Computed values

As2 Be3 P1 Rb1 Zn1 (space group Pmm2) by r²SCAN -> harmonic mean of the directional hole effective masses 0.298 m_0
C4 Ge7 Sn1 (space group P3m1), +1% uniaxial strain along [11-20] by PBEsol+SOC -> density of states within about 0.4 eV of the Fermi energy 0.157 states/eV per atom
Al4PAs2Sb (space group P-42m) by r²SCAN -> cell volume per atom 24 Å^3/atom
Pd1 Sb1 Se1 (space group Pmn2<sub>1</sub>) by GGA-PBEsol -> softest optical mode frequency at q = 0 (negative if unstable) 71.29 cm⁻¹, λ 0.446, electron mean free path (EMFP) at 300 K 6.208 nm
Pt1 Si1 Ti1 (space group P-62m) by GGA-PBEsol -> bulk modulus K 205 GPa
Mg2GeS4 (space group I-42m) by MACE-MPA-0 (machine-learned potential) -> G<sub>H</sub> 13.28 GPa, E<sub>Hill</sub> 35.41 GPa, elastic constant C<sub>11</sub> 49.95 GPa, elastic constant C<sub>12</sub> 22.75 GPa, elastic constant C<sub>13</sub> 32.61 GPa, elastic constant C<sub>33</sub> 42.92 GPa
Ge1 Sc2 Se1 Te3 (space group R3m) by SCAN -> density of states within about 0.2 eV of the Fermi energy 0.106 states/eV per atom
scandium monoselenide (ScSe) (space group P-6m2) by HSE12+SOC -> theoretical band gap E<sub>g</sub> 0.0 eV
half-Heusler HfCoBi by N12 (remark: without LO-TO splitting) -> top zone-centre optical mode 223 cm⁻¹
InGaAsSb (space group P21/m) by GGA-PBEsol -> density of states within about 0.2 eV of the Fermi energy 0.408 states/eV per atom
Ge2 Sb2 Ti1 Zr1 (space group P4mm) by GGA-PBEsol -> density of states within about 0.2 eV of the Fermi energy 0.396 states/eV per atom, G<sub>H</sub> 86.03 GPa, E<sub>Hill</sub> 204.8 GPa, elastic constant C<sub>11</sub> 197.7 GPa, elastic constant C<sub>12</sub> 70.71 GPa, elastic constant C<sub>13</sub> 57.81 GPa
Ni4 Yb1 Zn1 (space group F-43m) by BEEF-vdW (remark: 4f moments left out) -> largest atomic spin magnetic moment 0.144 Bohr magnetons
SrSnSe2 (space group R-3m) by BEEF-vdW -> E<sub>form</sub> -1.3 eV per atom
Ga3 Mg2 Ru1 (space group R-3m) by r²SCAN -> lattice parameter a 5.235 Å, cell parameter along the c axis 12.43 Å, density 6.062 g/cm³, mean NN distance 2.688 Å, shortest Ga nearest-neighbour distance 2.564 Å, maximum distance from Ga to its first-shell neighbors 3.081 Å
Ti2CoGa (space group F-43m) by r²SCAN (remark: doubtful) -> E<sub>form</sub> -0.3 eV per atom
Si6 Ta1 W2 (space group C222) by HSE (remark: doubtful: it includes the strain energy of another functional's geometry) -> E<sub>form</sub> -0.4 eV per atom
ferroelectric LiNbO3 (space group R3c) by SevenNet-l3i5 (machine-learned potential) -> energy per atom referenced to the P4mm structure -57.77 meV/atom
Cu1 K4 Rb1 Sb2 (space group R-3m) by PBEsol+D4+SOC -> cell volume per atom 35 Å^3/atom
Co1 Mn1 (space group Pmma), +1% biaxial strain in the (001) plane, other dimensions held by r²SCAN -> density of states within about 0.2 eV of the Fermi energy 0.874 states/eV per atom, ⟨v<sub>F</sub>⟩ 3.025 10⁵ m/s, E<sub>strain</sub> 4.757 meV/atom, average of the two in-plane principal stresses (tension taken as positive) 7.205 GPa
InGaPAs (space group Pmn21) by MS1 -> E<sub>form</sub> -0.3 eV per atom
B20 manganese monogermanide, at 5 GPa by r²SCAN (remark: without LO-TO splitting) -> top zone-centre optical mode 311 cm⁻¹
In3NPAs (space group P3m1) by r²SCAN -> lattice parameter a 4.005 Å, cell parameter along the c axis 9.939 Å, density 5.586 g/cm³, mean NN distance 2.377 Å, shortest As nearest-neighbour distance 2.564 Å, maximum distance from As to its first-shell neighbors 2.618 Å
Co1 Hf2 Ir1 Si4 Zr2 (space group C222), on the lattice of Zr2Ta2CoIrSi4 by MACE-MPA-0 (machine-learned potential) (remark: without LO-TO splitting) -> top zone-centre optical mode 561 cm⁻¹
In1 Sc1 (space group P4/mmm) by DFT-LDA -> density of states within about 0.2 eV of the Fermi energy 0.978 states/eV per atom, ⟨v<sub>F</sub>⟩ 2.823 10⁵ m/s